First-principles data

Crystal, Symmetry, Case, Method, Remark, Result
Ag₂ZnSnTe₄, I4̄, -, r²SCAN with spin–orbit coupling, "The undoped crystal's own electrons and holes change the coefficient by 10 μV/K or more up to 10¹⁹ per cm³ at 600 K and up to 10¹⁹ at 900 K, and the second set's often at heavier doping and lower temperature too. Those values, of which some even have their sign reversed, hang on the gap, and on giving electrons and holes the same relaxation time. r2SCAN usually makes a gap too narrow. HSE06 gives these bands a gap of 0.69 eV", intrinsic a-axis conductivity per unit relaxation time (σa/τ) at T = 300 K 0.0032 ×10¹⁸ per Ω m s; intrinsic a-axis conductivity per unit relaxation time (σa/τ) at T = 600 K 0.14 ×10¹⁸ per Ω m s; intrinsic a-axis conductivity per unit relaxation time (σa/τ) at T = 900 K 0.73 ×10¹⁸ per Ω m s; relaxation-time-normalized electrical conductivity of the undoped crystal parallel to the c axis at 300 K 0.0039 ×10¹⁸ per Ω m s; relaxation-time-normalized electrical conductivity of the undoped crystal parallel to the c axis at 600 K 0.15 ×10¹⁸ per Ω m s; relaxation-time-normalized electrical conductivity of the undoped crystal parallel to the c axis at 900 K 0.68 ×10¹⁸ per Ω m s
LiSr2CoN2, P42/mnm, at 600 K, r2SCAN, -, wavenumber below which modes carry 50% of the heat in a polycrystal with 100 nm grains 79 cm^-1; wavenumber below which modes carry 90% of the heat in a polycrystal with 100 nm grains 147 cm^-1